First-principles data

crystal & space group & case & theory & remark & result \\
\hline
a-GaZnO (Ga:Zn = 1:2) & - & O atom (bonded to 3 Ga and 1 Zn; 2.91 Å from the defect) at an O vacancy (charge +2; the missing O was bonded to 2 Ga and 1 Zn; nearest metals Zn at 2.8 Å, Ga at 2.9 Å, Ga at 3.0 Å, Zn at 3.0 Å and Ga at 3.3 Å) & r²SCAN & such values missed their lab check; a learned potential made the glass; includes a lasting rearrangement of the glass & nuclear quadrupole coupling constant C_Q of ¹⁷O -2.14 MHz; asymmetry parameter of the nuclear quadrupole interaction 0.67 \\
In-Ga-Zn oxide (amorphous, 1:1:2 metal atomic ratio) & - & Ga atom (with a share of the trapped electrons; neighbours O at 1.86, 1.87 and 1.95 Å; nearest metal In at 2.58 Å; 2.98 Å from the defect) at interstitial H (charge -1; as a hydroxyl; nearest metals Zn at 2.5 Å, Ga at 2.5 Å, Zn at 2.6 Å, Ga at 2.7 Å and Zn at 2.8 Å) & r²SCAN & such values missed their lab check; a learned potential made the glass; metals trap two of the electrons, and in HSE06 such forms are almost never as stable as charge +1; includes a lasting rearrangement of the glass & ⁷¹Ga quadrupole coupling C_Q (eQV_zz/h) 18.7 MHz; asymmetry parameter of the nuclear quadrupole interaction 0.55 \\
HfO$_2$ & #29 & aluminum incorporated on the hafnium sublattice neighboring nitrogen incorporated on the oxygen sublattice, charge -1, spin 1/2, on the O site with 3 Hf at a mean 2.10 Å, about C1 symmetry, nucleus: O with 3 Hf at 2.02 to 2.10 Å, 2.9 Å from the atom with the most spin & HSE06 & the electron may be partly the host's own; the sign means little, as η is near 1 & e²qQ/h for ¹⁷O -0.96 MHz; nuclear quadrupole coupling asymmetry η 0.91 \\
amorphous In-Ga-Zn oxide (In:Ga:Zn = 1:4:1) & - & In atom (bonded to 6 O; 3.84 Å from the defect) at an O vacancy with one H 2.5 Å away (charge +1; as H on metal; the missing O was bonded to 3 Ga; the metals nearest to the vacant site are Ga at 1.8 Å, Ga at 2.2 Å, Ga at 2.3 Å, Zn at 2.8 Å and Ga at 3.1 Å) & r²SCAN & not checked against measurements; a learned potential made the glass; without the cell's charged background, about 0.2 eV higher per unit of positive charge; with the core hole its sign may differ & initial-state chemical shift of the In 1s binding energy from its mean in the defect-free film -0.39 eV; initial-state chemical shift of the In 1s XPS binding energy from the same atom's defect-free value -0.25 eV \\
fluorinated anatase TiO$_2$(101) bearing F at 5.2 terminal and 5.2 bridging sites per nm² & - & O atom (bonded to H and C, and to Ti of the surface; donating an H bond to F) of intact adsorbed acetylacetone (enol), coverage 0.86 per nm² & r²SCAN ΔSCF on r²SCAN+rVV10 geometries & not checked against measurements; a bond of the surface opens & O 1s core-level shift (CLS) vs. O bonded to H and C in gas-phase Hacac 1.88 eV; initial-state part of the O 1s shift (relative to O bonded to H and C in gaseous Hacac) 3.24 eV; final-state (screening) part of the O 1s shift (relative to O bonded to H and C in gaseous Hacac) -1.36 eV \\
formation of [Cu(C$_5$H$_{10}$NO$_2$S)(H$_2$O)$_2$] and 2 H$_2$O from [Cu(H$_2$O)$_4$]⁺ and C$_5$H$_{10}$NO$_2$S⁻ in aqueous solution & - & ligand, in any protonation state: L-methioninate & ωB97M-V/SMD//B3LYP-D4 with no outer waters & this method missed its lab check; the method's mean absolute error on like measurements is 9.3 log units & binding constant expressed as log10 K at 25 °C 13.1; standard Gibbs free energy change for the reaction at 25 °C -74.9 kJ/mol \\
a-CaMgSi$_2$O$_6$ & - & reaction Mg-O + HF → Mg-F + H-O of one molecule with one Mg-O bond, at one 1.9 Å bond picked for a low transition state, with the attacked Mg bonded to 4 O, and the leaving O to 1 Si and 1 Mg at an angle of 141° to the bond, in the product & r²SCAN+rVV10 & a learned potential made the glass; other bonds change too; the molecule falls apart with no barrier; the attacked bond doesn't fully break & Mg(attacked)–O(leaving) distance 2.18 Å; separation between the Mg under attack and the incoming molecule's F 1.83 Å; separation of the migrating hydrogen from the molecule-derived fluorine 3.31 Å; separation between the departing oxygen and the hydrogen being transferred 1.01 Å \\
clean c-TaN(100) with a distorted structure & - & O atom (in CH3O; bonded to C, and to Ta of the surface) of reacted SiMe3(OMe) (split into C3H9Si (on N) and CH3O (on Ta)), coverage 0.65 per nm² & RPBE ΔSCF on r²SCAN+rVV10 geometries & not checked against measurements; the thin slab distorts; the surface is metastable, as it has a lower form; the slab is probably too thin, so it may be 0.4 eV off; other products may be lower & core-level O 1s binding-energy shift (relative to O bonded to C and Si in gaseous SiMe3(OMe), after adding the adsorbate-free surface's work function) -2.80 eV \\
alpha-TeO$_2$ & - & calcium incorporated on the tellurium sublattice & r²SCAN with HSE06 band edges & - & zero-phonon transition energy for electron capture by the q = 0 defect 2.69 eV; lattice reorganization energy λ (e⁻ capture, initial q = 0) 1.50 eV; mean energy of the phonons coupled to electron capture by a center of charge 0 57 meV; lower limit on the Huang–Rhys factor for electron capture by a center of charge 0 26.3; classical NMP barrier (e⁻ capture, initial charge state 0) 0.24 eV; emission bandwidth at 300 K for electron capture by a center of charge 0 0.77 eV \\
peracetic acid oxidation of the Si-H bond of SiH$_2$(OH)-H in water & - & 3 further explicit waters, etchant at 1 mol/L, multistep oxidation & ωB97M-V/SMD//B3LYP-D4 & this method missed its lab check & E$_{el}$(reactant complex) − E$_{el}$(separated reactants) -30.1 kJ/mol; electronic energy of the first transition state (Si–O bond formation with 2 hydrogen transfers) with respect to the isolated reactants 19.3 kJ/mol; electronic energy of the first intermediate (adduct) relative to the separated reactants 11.9 kJ/mol; ΔE$_{elec}$ of transition state TS2 (2-fold H transfer) vs. separated reactants 12.6 kJ/mol; electronic energy of the second intermediate (adduct) relative to the isolated reactants -19.7 kJ/mol; electronic energy of the third transition state relative to the separated reactants (H-O forms, Si-H breaks, O-O breaks and 3 H transfers) 50.4 kJ/mol \\
β-Si$_3$N$_4$ & - & aluminum incorporated on the silicon sublattice neighboring a nitrogen vacancy, on the N site with 3 Si neighbours at a mean 1.73 Å, net spin 1 μB at charge +1 and 0 μB at charge 0 & HISS & one charge is never the lowest (negative U); the carrier changes its orbital on the way; such barriers missed their lab check, and real ones can be far lower & Marcus barrier for conduction-band electron capture by the +1 charge state 2.14 eV; non-radiative hole-capture barrier by Marcus theory, starting from charge state 0 0.05 eV \\
a-GaZnO (Ga:Zn = 1:1) & - & Zn atom (bonded to 4 O at 1.94 to 2.11 Å), defect-free, quenched sample 3 & LAK on r²SCAN geometries & such values missed their lab check; a learned potential made the glass; the sign means little, as η is near 1 & ⁶⁷Zn quadrupole coupling constant (C_Q) 29.1 MHz \\